- tetragonal (P42/nmc) Hf0.5Zr0.5O2 doped with 6.25 at.% Sn (cation basis), in-plane lattice fixed to the polar phase's (111) plane at 0% biaxial strain, most stable orientation of this phase, one Hf15Zr15Sn2O64 special quasirandom structure: DFT (LDA) (remark: the same calculation in r2SCAN+rVV10 missed its lab check) energy relative to the polar Pca21 film 38.7 meV per formula unit
- (110)-oriented silicon in which every top surface atom carries one H atom, etch step H2O2(g) → H2O (near the surface, with no covalent bond to it) + O (on the site's own Si and its neighbour Si), with the surface's Si-Si (the named bond) parted (the first reaction of H2O2 near the Si-Si chain bond of (*Si)(*SiH)2SiF), A_cell = 1.25 nm²: HSE06-D3(BJ)//r2SCAN+rVV10 (remark: r2SCAN+rVV10 missed its lab check on barriers; another bond may react more easily) activation barrier (from the adsorbed state) 1.03 eV, transition-state energy (relative to the separated reactants) 0.80 eV, reverse barrier 5.76 eV, overall barrier (largest rise from any state to a later one) 1.03 eV
- α-alumina, N incorporated on the O sublattice next to a Cu interstitial, charge +1, spin 1/2, about C1 symmetry, nucleus: N with 4 Al at 1.88 to 2.00 Å and 1 Cu at 1.90 Å, part of the defect, 1.9 Å from the atom with the most spin: PBEsol on HSE06 geometries isotropic ¹⁴N hyperfine coupling a 10.3 MHz, axial ¹⁴N hyperfine coupling b (A∥ = a + 2b) 10.9 MHz, quadrupole coupling eQVzz/h of ¹⁴N 2.31 MHz, net spin on the atom (in its Voronoi cell) 0.210 electrons
- bare monoclinic ZrO2(-111), surface Zr atom (bonded to 6 O, and to F of the adsorbate; 1.3 Å below the adsorbate-free surface's top heavy atom; one of 2 alike) beside intact adsorbed BF3, coverage 0.75 per nm²: r2SCAN+rVV10 shortest bond length Zr-O 2.10 Å, longest bond length Zr-O 2.20 Å, bond length Zr-F (to the adsorbate) 2.26 Å
- Ti substituting for Sc at the coincidence interface of Al3Sc(111) with Ti-terminated TiN(111), one solute per 0.87 nm² of interface, lattice-matched at 1:4 surface cells with a 0° twist, mismatch strain of -3.4% and -3.4% taken up by TiN: DFT-PBEsol (remark: not checked against measurements; an idealized interface, with no sites tried inside the TiN) segregation energy from a substitutional site in bulk Al3Sc (negative if bound) (most stable site) -0.28 eV
- surface dissociation of RhO(cod)* into RhO* and cod* on Rh(100), cod: 1,5-cyclooctadiene: RPBE//rev-vdW-DF2 (remark: this method puts whole depositions too far uphill) reaction energy (each species adsorbed separately) 1.01 eV
- acid hydrolysis of the Si–N bond in the silicon nitride cluster model SiF3-N(SiH3)2 by H3O⁺ in aqueous solution, plus 4 explicit H2O, etchant conc. 1 M, proceeding associatively: ωB97M-V/SMD//B3LYP-D4 (remark: this method missed its lab check; probably too high, as the hydronium must stay beside the bond; ωB97M-V's Si-N barriers are far below those from measured etch rates) Gibbs energy barrier at 25 °C (largest rise from the reactants or any minimum reached first) 53.9 kJ/mol, log10 of the Eyring rate per bond in s⁻¹ (25 °C, 1 mol/L of etchant) 3.4, log10 of the second-order Eyring rate constant per bond in L mol⁻¹ s⁻¹ (25 °C, dilute limit) 3.4
- gaseous SiEtCl3, name: trichloro(ethyl)silane: binary-encounter-Bethe (BEB) theory on G0W0 levels//ωB97X-D3(BJ) (remark: not checked against measurements) total electron-impact ionization cross section at 12 eV 0.0774 Å², total electron-impact ionization cross section at 15 eV 1.99 Å², total electron-impact ionization cross section at 20 eV 6.53 Å², total electron-impact ionization cross section at 30 eV 12.8 Å², total electron-impact ionization cross section at 50 eV 17.8 Å², total electron-impact ionization cross section at 70 eV 18.6 Å²
- amorphous gallium zinc oxide with an atomic Ga:Zn ratio of 1:2, O atom (bonded to 4 Zn; 3.39 Å from the defect) at an O vacancy with one H 4.0 Å away (charge -1; as H on metal; the missing O was bonded to 1 Ga and 2 Zn; the metals nearest to the vacant site are Zn at 1.4 Å, Zn at 1.7 Å, Ga at 2.1 Å, Ga at 3.1 Å and Zn at 3.2 Å): LAK on r2SCAN geometries (remark: such values missed their lab check; a learned potential made the glass; metals trap two of the electrons, and in HSE06 such forms are almost never as stable as charge +1) quadrupole coupling C_Q of ¹⁷O 2.54 MHz
- surface reaction MoF5_ads → MoF4_ads + F_ads on Mo(110) with 10.7 × 10¹⁴ cm⁻² of preadsorbed H, slab cell with a surface area of 1.12 nm²: rev-vdW-DF2 (remark: this method missed its lab check on clean surfaces' barriers; an adsorbed state may be short-lived) activation barrier from the adsorbed reactant 0.19 eV
- Si0.5Ge0.5(100) with OH on the Si atom and H on the Ge atom of every dimer, alternating sides along the row, band of the Hf-O stretch of O bonded to Hf and Si (mixed with the Si-O stretch of O bonded to Hf and Si; motion of the slab's own bonds; one mode per cell) at the reacting site after the step O-H* + HfCl4 → O-HfCl3* + HCl, 1.2 nm² per periodic cell: DFT-PBEsol (remark: one random arrangement of the alloy; the product may have lower forms) mean length of the stretching bonds 1.884 Å
- V_O near the Al2O3/GaN(0001) interface, 1.1 Å into the amorphous Al2O3 from interface 2, the N face, (000-1), of GaN against Al2O3, total charge +2, reaction: among the atoms of H in the O vacancy + H on a nearby anion, a step that breaks N-H, Al-H, Al-O, Al-H and Al-O and forms N-Al, Al-H, Al-H and O-H: HISS (remark: one path at one site in one model; a more direct path may be much lower; not checked against measurements) forward barrier 1.51 eV, reverse barrier 1.64 eV
- reaction CH* → C* + H* on Al-terminated γ-TiAl(110) precovered with 15.3 Al per nm², slab cell with a surface area of 1.37 nm²: r2SCAN+rVV10//rev-vdW-DF2 (remark: not checked against measurements; the slab's lower magnetic state isn't used) reaction energy (each species adsorbed separately) -0.29 eV
- CF2 on Pt(111): rev-vdW-DF2 shortest bond from adsorbate C to surface Pt 2.04 Å, F-C bond length within the adsorbate 1.35 Å
- reaction of HF with In(OH)2(H2O)–PH2 (model compound for InP) that cleaves the In–P linkage in aqueous solution, 1 M etchant, 6 more waters treated explicitly, bond from the metal to the incoming group forms first: ωB97M-V/SMD//B3LYP-D4 (remark: this method missed its lab check; no saddle was found, so a constrained structure stands in for it; includes the metal's uptake of water; the metal may hold too few waters) electronic energy of the third transition state relative to the separated reactants (In-P breaks) -78.9 kJ/mol
- atomic Cl adsorbed on Si-terminated NbSi2(10-12) precovered with 3.9 N per nm², 1.53 nm² cell: r2SCAN+rVV10//rev-vdW-DF2 (remark: the same calculation in rev-vdW-DF2 missed its lab check on clean surfaces; the surface itself rearranges; the layer rearranges into a lower form than its reference; the search may have missed a lower arrangement of the layer) adsorption energy (negative if bound) -3.84 eV, change in adsorption energy from the clean surface (positive if weaker) -0.03 eV